Calculated properties

| Compound | Space group | Method | Result |
|---|---|---|---|
| Y2MnAl3 | No. 166 | r2SCAN meta-GGA | E_form -0.51 eV atom⁻¹ |
| Ti3O5(SO3) | No. 1 | HSE06 hybrid DFT | calculated electronic band gap 3.55 eV |
| Sr2MgCu4Ga3 | No. 115 | r2SCAN meta-GGA | intraband plasma frequency 4.78 eV; Fermi velocity v_F (rms) 5.56 ×10⁵ m/s; product of resistivity and mean free path 12.8 ×10⁻¹⁶ Ω m²; minimum plasma frequency 3.77 eV; max. plasma freq. 5.21 eV; ρλ product along the best axis 10.6 ×10⁻¹⁶ Ω m² |
| K2FeSe2 | No. 72 | r²SCAN+rVV10 | splitting between the top valence band and the next same-spin band 0.00 eV |